Computed values

Formula & Symmetry & System & Method & Result \\
\hline
ordered In0.4Al0.6As0.6P0.4 & R3m & +0.5% biaxial strain parallel to (0001) & PBEsol & softest optical mode frequency at q = 0 (negative if unstable) 40.78 cm^-1 \\
AlGa2Te3 & C2/m & +2.4% strain applied along the [010] axis & r2SCAN+D3(BJ) & softest optical mode frequency at q = 0 (negative if unstable) 41.77 cm^-1 \\
PtAu5 & Cmmm & - & EAM (force field) & softest optical mode frequency at q = 0 (negative if unstable) 78.70 cm^-1 \\
SrLa2Se4 & Fd-3m & - & r2SCAN & softest optical mode frequency at q = 0 (negative if unstable) 36.04 cm^-1; ⟨ε_∞⟩ 4.828; mean long-wavelength refractive index 2.197; birefringence (n_e − n_o) 0.000 \\
NbTaAl & Imma & on the lattice of NbWAl & r2SCAN & softest optical mode frequency at q = 0 (negative if unstable) 47.62 cm^-1 \\
TaWMo2As4 & Pmm2 & - & PBEsol & softest optical mode frequency at q = 0 (negative if unstable) 77.63 cm^-1; λ_ep 0.314; electron mean free path at 300 K 6.378 nm \\
Cd4RbP2As & R-3m & +1.5% biaxial strain parallel to (0001) & r2SCAN & softest optical mode frequency at q = 0 (negative if unstable) 35.66 cm^-1 \\
CrMgSr2O6 & I4/m & - & PBEsol & softest optical mode frequency at q = 0 (negative if unstable) 43.56 cm^-1 \\